- Cd2Hg3STe4 (Cm), V_Te (q = 0) (site 4 of 4), 30-atom cell, from the pure elements: PET-MAD-S 1.6 (machine-learned potential) defect formation enthalpy ΔH_f 1.33 eV
- Zn3AsBr2I (Pm), I_i (q = 0), 28-atom cell, from the pure elements: DFT (PBEsol) defect formation enthalpy ΔH_f 0.93 eV
- NbMo2Se2Te4 (P3m1), V_Te (q = 0) (site 3 of 4), 36-atom cell, from the pure elements: r²SCAN+rVV10 defect formation enthalpy ΔH_f 2.73 eV
- Sc5In3N8 (Pmmm), V_N (q = 0) (site 3 of 4), 32-atom cell, from the pure elements: r²SCAN+D3(BJ) defect formation enthalpy ΔH_f 3.34 eV
- Hf4O (R-3), neutral O vacancy (site 2 of 2), 30-atom cell, O-rich: DFT (PBEsol) defect formation enthalpy ΔH_f 5.75 eV
- HfZr3P4 (P3m1), V_Zr (q = 0) (site 3 of 3), 32-atom cell, from the pure elements: DFT (PBEsol) defect formation enthalpy ΔH_f 4.39 eV
- MgRh6SiAs3 (P-6m2), Si_As (q = 0), 33-atom cell, from the pure elements: r²SCAN+SOC (remark: doubtful: it includes the strain energy of another functional's geometry) defect formation enthalpy ΔH_f -0.60 eV
- HfRu2FeC (P4/mmm), V_Hf (q = 0), 30-atom cell, from the pure elements: hybrid DFT (HSE06) (remark: doubtful: it includes the strain energy of another functional's geometry) defect formation enthalpy ΔH_f 0.10 eV
- SrSnHf2O6 (R3), V_O (q = 0) (next to 2 Hf and 1 Sn), 30-atom cell, from the pure elements: vdW-DF-cx (remark: doubtful: it includes the strain energy of another functional's geometry) defect formation enthalpy ΔH_f 5.53 eV
- NaBaScSi2O7 (P2_1/m), V_O (q = 0) (site 3 of 5), 24-atom cell, from the pure elements: WC (remark: doubtful: it includes the strain energy of another functional's geometry) defect formation enthalpy ΔH_f 5.80 eV
- Ca3AsClBr2 (P4/mmm), As_Cl (q = 0), 28-atom cell, from the pure elements: hybrid DFT (HSE06) (remark: doubtful: it includes the strain energy of another functional's geometry) defect formation enthalpy ΔH_f 4.76 eV
- Ga2TeSe (P-1), V_Ga (q = 0) (site 2 of 4), 32-atom cell, from the pure elements: r²SCAN+D3(BJ) (remark: doubtful: it includes the strain energy of another functional's geometry) defect formation enthalpy ΔH_f 2.08 eV
- LaScFe2O6 (R3), Sc_Fe (q = 0) (site 1 of 2), 40-atom cell, from the pure elements: hybrid DFT (HSE06) (remark: doubtful: it includes the strain energy of another functional's geometry) defect formation enthalpy ΔH_f -5.06 eV
- Ti6ZnTe2 (P-62m), Zn_Ti (q = 0) (11-fold site), 27-atom cell, from the pure elements: TPSS (remark: doubtful: it includes the strain energy of another functional's geometry) defect formation enthalpy ΔH_f 1.25 eV
- Cr3GaTiSe8 (R3m), neutral Cr vacancy, 26-atom cell, from the pure elements: PET-OMat-S (machine-learned potential) defect formation enthalpy ΔH_f 2.76 eV
- RbGeO6I (P312), He_i (q = 0), 27-atom cell, from the pure elements: hybrid DFT (HSE06) defect formation enthalpy ΔH_f 0.13 eV
- InGa6As4Sb3 (P1), V_As (q = 0) (site 4 of 4), 28-atom cell, from the pure elements: r²SCAN+rVV10 (remark: doubtful) defect formation enthalpy ΔH_f 2.75 eV
- Y2CN2O2 (P6_3/mmc), O_i (q = 0), 42-atom cell, from the pure elements: MACE-MPA-0 (machine-learned potential) defect formation enthalpy ΔH_f 0.07 eV
- SrInBi2 (P4/mmm), Sr_i (q = 0), 32-atom cell, from the pure elements: PET-OMAD-S (machine-learned potential) defect formation enthalpy ΔH_f -0.05 eV
- BeZnTe2 (Pmc2_1), V_Te (q = 0) (site 1 of 2), 32-atom cell, from the pure elements: PET-OMat-S (machine-learned potential) defect formation enthalpy ΔH_f 3.24 eV
- Ge8S3Se4Te (Cm), V_S (q = 0) (site 1 of 3), 48-atom cell, from the pure elements: hybrid DFT (HSE06) (remark: doubtful: it includes the strain energy of another functional's geometry) defect formation enthalpy ΔH_f 2.23 eV
- WMo3Ru12 (P-6m2), Mo_Ru (q = 0) (next to 3 Mo, 8 Ru and 1 W), 48-atom cell, from the pure elements: r²SCAN+D3(BJ)-ATM+SOC (remark: doubtful: it includes the strain energy of another functional's geometry) defect formation enthalpy ΔH_f 0.55 eV
- IrCu8 (I4/mmm), C_i (q = 0), 27-atom cell, Ir-rich: vdW-DF2 (remark: doubtful: it includes the strain energy of another functional's geometry) defect formation enthalpy ΔH_f 2.12 eV
- SrMg4Ge3 (P4/mmm), V_Mg (q = 0), 32-atom cell, from the pure elements: rVV10 (remark: doubtful: it includes the strain energy of another functional's geometry) defect formation enthalpy ΔH_f 0.71 eV
- Y7Au2Te2 (Imm2), neutral Y vacancy (next to 3 Te), 33-atom cell, from the pure elements: hybrid DFT (HSE06) (remark: doubtful: it includes the strain energy of another functional's geometry) defect formation enthalpy ΔH_f 2.31 eV
- La2Rh3Co2B4 (Fmmm), B_Co (q = 0), 33-atom cell, from the pure elements: MACE-MPA-0 (machine-learned potential) defect formation enthalpy ΔH_f 1.68 eV
- CaBi2O6 (P-31m), He_i (q = 0), 27-atom cell, from the pure elements: DFT (r2SCAN) defect formation enthalpy ΔH_f 0.71 eV
- LaPdSn (P31m), Pd_Sn (q = 0), 27-atom cell, from the pure elements: DFT (PBEsol) defect formation enthalpy ΔH_f 0.93 eV
- ScAl4N5 (Cm), H_i (q = 0), 50-atom cell, from the pure elements: DFT (r2SCAN) defect formation enthalpy ΔH_f 2.40 eV
- Mg2YPd4Zn (R-3m), V_Zn (q = 0), 32-atom cell, from the pure elements: DFT (r2SCAN) defect formation enthalpy ΔH_f 1.97 eV
- PtPd2Cu9 (P4/mmm), V_Cu (q = 0) (site 3 of 4), 48-atom cell, from the pure elements: SevenNet-0 (machine-learned potential) defect formation enthalpy ΔH_f 0.93 eV
- LaAs5 (P2_1/m), V_As (q = 0) (3-fold site), 36-atom cell, As-rich: mBEEF (remark: doubtful: it includes the strain energy of another functional's geometry) defect formation enthalpy ΔH_f 0.53 eV